DFT results

BSeF [R3m]
functional: r2SCAN+rVV10 and r2SCAN
elastic constant (C11): 172 GPa
elastic constant (C12): 25.2 GPa
elastic constant (C13): 3.8 GPa
elastic constant (C33): 28.9 GPa
elastic constant (C44): 7.0 GPa
elastic constant (C14): -2.9 GPa

tetragonal NiAlCrO$_{4}$ [P4$_{1}$, #76], 600 K
functional: r2SCAN+U
lattice thermal conductivity: 4.8 W/(m K)
isotopically pure lattice thermal conductivity: 4.8 W/(m K)
lattice thermal conductivity in 100 nm grains: 4.1 W/(m K)
lattice thermal diffusivity: 1.3 mm²/s
isochoric heat capacity: 3.81 MJ/(m³ K)
heat capacity weighted anharmonic linewidth percent of frequency: 2.2

tetragonal ZrNiBC [P4/nmm, #129]
functional: DFT (r2SCAN)
resistivity at 300 K: 27.0 μΩ cm

2H-WTe$_{2}$, 600 K
functional: r2SCAN+rVV10
median speed (heat carriers along the best direction): 1.7 km/s
median lifetime (heat carriers along the best direction): 22 ps